Simulation summary

With DFT-r2SCAN, we obtain for fluorite-type manganese(II) fluoride a density of 4.50 g/cm³ and a cohesive energy of 4.52 eV/atom. Measurements on MnF2 (P42/mnm) find a density of 3.98 g/cm³ (given as specific gravity) and a cohesive energy of 4.44 eV per atom (heats of formation).